Simulation summary

rev-vdW-DF2 predicts that SiH₄* on NiSi₂(111) (Si-terminated) with 7.8 Cl per nm² pre-adsorbed (A = 1.15 nm²) (remark: this method missed its lab check on clean surfaces) has an adsorption energy E_ads (negative = bound) of -0.14 eV and an adsorption energy relative to that on the clean surface (positive = destabilized) of 0.06 eV.

rev-vdW-DF2 gives atomic I adsorbed on δ-Ni₂Si(100) (indexed with b < a < c, Ni termination) pre-dosed to 13.4 Si per nm² (A = 1.05 nm²) (remark: this method missed its lab check on clean surfaces; the surface itself rearranges) an adsorption energy E_ads (negative = bound) of -2.82 eV and an adsorption energy relative to that on the clean surface (positive = destabilized) of 0.30 eV.

rev-vdW-DF2 predicts that (CH₃)₂NNH₂(ads) on Br-precovered Mo(110) with an Br areal density of 5.3 × 10^14 cm⁻² (A = 1.12 nm²) (remark: this method missed its lab check on clean surfaces) has an adsorption energy E_ads (negative = bound) of -1.10 eV and an adsorption energy relative to that on the clean surface (positive = destabilized) of 0.68 eV.

optB88-vdW//rev-vdW-DF2 predicts that Si₃H₈ adsorbed on the CH₂CHCH₂-precovered (1.7 nm⁻²), Ni/Si-terminated NiSi(111) surface (A = 1.16 nm²) (remark: the same calculation in rev-vdW-DF2 missed its lab check on clean surfaces) has an adsorption energy E_ads (negative = bound) of -0.76 eV.

optB88-vdW//rev-vdW-DF2 predicts that Ni(acac)2 adsorbed on Al/Ni-terminated NiAl(110) precovered with 11.0 H per nm² (1.64 nm² cell, acac: acetylacetonate) (remark: the same calculation in rev-vdW-DF2 missed its lab check on clean surfaces) has an adsorption energy E_ads (negative = bound) of -2.03 eV and an adsorption energy relative to that on the clean surface (positive = destabilized) of 0.00 eV.

r²SCAN+rVV10 predicts that Hf(NMe2)4 adsorbed on graphite(0001) (intact molecule, surface coverage 0.77 nm^-2) (remark: not checked against measurements) has an adsorption energy (negative if bound) of -0.78 eV.

HSE06-D3//r²SCAN+rVV10 gives the NO/β-Si₃N₄(0001) adsorption system with site densities of 6.0 per nm² for OH and 6.0 per nm² for NH (intact molecule, surface coverage 0.67 nm^-2) (remark: not checked against measurements; the surface is metastable, as it has a lower form) an adsorption energy (negative if bound) of -0.18 eV.

rev-vdW-DF2 gives CO* on Mo₃Si(110) (Si-terminated) with 17.0 O per nm² pre-adsorbed (A = 1.35 nm²) (remark: this method missed its lab check on clean surfaces; the surface itself rearranges; the layer rearranges into a lower form than its reference; the search may have missed a lower arrangement of the layer; may include a further rebuilding of the surface) an adsorption energy E_ads (negative = bound) of -0.78 eV and an adsorption energy relative to that on the clean surface (positive = destabilized) of 0.91 eV.

rev-vdW-DF2 predicts that Ru(chd)(CO)3 adsorbed on Ru(10-15) precovered with 5.9 NH per nm² (1.69 nm² cell, chd: 1,3-cyclohexadiene) (remark: this method missed its lab check on clean surfaces; the layer rearranges into a higher form than its reference, and a lower one may exist; an adsorbed state may be short-lived; the search may have missed a lower arrangement of the layer) has an adsorption energy E_ads (negative = bound) of -2.73 eV.

rev-vdW-DF2 gives Rh(hfac)(CO)2 adsorbed on Rh(111) precovered with 23.5 B per nm² (1.57 nm² cell, hfac: hexafluoroacetylacetonate) (remark: this method missed its lab check on clean surfaces; the surface itself rearranges; the layer has a lower arrangement that the search missed; the search may have missed a lower arrangement of the layer) an adsorption energy E_ads (negative = bound) of -3.42 eV and an adsorption energy relative to that on the clean surface (positive = destabilized) of -0.04 eV.

r²SCAN+rVV10//rev-vdW-DF2 gives the Al(acac)(CH₃)₂ adsorbate on the (111) facet of platinum (acac: acetylacetonate) (remark: the same calculation in rev-vdW-DF2 missed its lab check; a bond is so stretched that an adsorbate may be little more than its pieces; some starts fell apart, so it may be short-lived) an adsorption energy E_ads (negative = bound) of -2.32 eV and a formation energy (reference phases: Al(s), CH₄(g), H₂O(g), H₂(g)) of 3.05 eV.

HSE06-D3//r²SCAN+rVV10 gives SiH₂Cl₂/fluorinated anatase-TiO₂(001), 4.7 nm⁻² terminal F (intact molecule, surface coverage 0.78 nm^-2) (remark: not checked against measurements; partly dissociated, with a bond stretched by over 18%; the real surface's reconstruction is left out; at best metastable, as a reacted form is lower in r2SCAN+rVV10) an adsorption energy (negative if bound) of -0.91 eV.

optB88-vdW//rev-vdW-DF2 predicts that PtF6 adsorbed on Si-terminated PtSi(011) (axes b < a < c) precovered with 3.8 N(CH3)2 per nm² (A = 1.58 nm²) (remark: the same calculation in rev-vdW-DF2 missed its lab check on clean surfaces; includes a transfer of charge that depends on the cell, and is probably overstated; an adsorbed state may be short-lived; only a state on top of the layer, and a chemisorbed one may have been missed) has an adsorption energy E_ads (negative = bound) of -3.94 eV.

ωB97M-V//r²SCAN+rVV10 predicts that PH₃/GaN(0001), H on 3/4 of the outermost Ga atoms (intact molecule, surface coverage 0.95 nm^-2) (remark: not checked against measurements; the slab has an unscreened polarization field) has an adsorption energy (negative if bound) of -1.33 eV.

r²SCAN+rVV10//rev-vdW-DF2 gives H2 adsorbed on Al-terminated Al3Ti(110) precovered with 11.4 Cl per nm² (1.4 nm² cell) (remark: the same calculation in rev-vdW-DF2 missed its lab check on clean surfaces; the surface itself rearranges; an adsorbed state may be short-lived; the layer has a lower arrangement that the search missed; may include a further rebuilding of the surface) an adsorption energy E_ads (negative = bound) of -0.06 eV and an adsorption energy relative to that on the clean surface (positive = destabilized) of -0.01 eV.

RPBE//rev-vdW-DF2 predicts that SiH₃Cl* on TaSi₂(10-12) (Si-terminated) with 7.9 Br per nm² pre-adsorbed (A = 1.53 nm²) (remark: the same calculation in rev-vdW-DF2 missed its lab check on clean surfaces; the surface itself rearranges; an adsorbed state may be short-lived; the layer has a lower arrangement that the search missed; may include a further rebuilding of the surface) has an adsorption energy E_ads (negative = bound) of 0.11 eV.

RPBE-D3//r²SCAN+rVV10 gives adsorbed SF₆ on clean GaAs(110) (intact molecule, surface coverage 0.74 nm^-2) (remark: the same calculation in r2SCAN+rVV10 missed its lab check; at best metastable, as a reacted form is lower in r2SCAN+rVV10) an adsorption energy (negative if bound) of -0.19 eV.

optB88-vdW//rev-vdW-DF2 gives SiH₃CH₃ adsorbed on Si-terminated MnP-structured RhSi(011) (b < a < c) precovered with 20.2 Rh nm⁻² (A = 1.58 nm²) (remark: the same calculation in rev-vdW-DF2 missed its lab check on clean surfaces; it may split as it lands) an adsorption energy E_ads (negative = bound) of -1.12 eV and an adsorption energy relative to that on the clean surface (positive = destabilized) of -0.66 eV.

rev-vdW-DF2 predicts that SiH₃OCH(CH₃)₂ on Si/Ti-terminated Ti₅Si₃(0001) (remark: this method missed its lab check; the program warned about an electronic state) has an adsorption energy E_ads (negative = bound) of -2.97 eV and a formation energy w.r.t. CH₄(g) + H₂O(g) + SiH₄(g) + H₂(g) of -1.53 eV.

ωB97M-V//r²SCAN+rVV10 gives SiH2(NEt2)2 adsorbed on bare wurtzite ZnO(10-10) (intact molecule, surface coverage 0.54 nm^-2) (remark: not checked against measurements; partly dissociated, with a bond stretched by over 18%) an adsorption energy (negative if bound) of -3.12 eV.

HSE06-D3//r²SCAN+rVV10 gives adsorption structure of SiH₃Cl on bare, non-hydroxylated m-ZrO₂(-111) (intact molecule, surface coverage 0.75 nm^-2) (remark: not checked against measurements; at best metastable, as a reacted form is lower in r2SCAN+rVV10) an adsorption energy (negative if bound) of -1.22 eV.

rev-vdW-DF2 gives ScCp3 adsorbed on Sc/Si-terminated ScSi(010) (axes c < a < b) (remark: this method missed its lab check; an adsorbate's ring lies on the surface, and has nearly left its metal) an adsorption energy E_ads (negative = bound) of -1.96 eV.

HSE06-D3//r²SCAN+rVV10 predicts that O2 adsorbed on fluorinated α-Al2O3(0001), with 5.1 terminal F and 5.1 bridging F per nm² (coverage 0.73 per nm², intact) (remark: not checked against measurements) has an adsorption energy (negative if bound) of -0.11 eV.

RPBE//rev-vdW-DF2 predicts that AlI3 adsorbed on Al-terminated γ-TiAl(110) precovered with 3.7 CH3CH(CH3)O per nm² (A = 1.37 nm²) (remark: the same calculation in rev-vdW-DF2 missed its lab check on clean surfaces; the surface itself rearranges; the layer rearranges into a higher form than its reference, and a lower one may exist; it may split as it lands; the search may have missed a lower arrangement of the layer) has an adsorption energy E_ads (negative = bound) of 1.92 eV.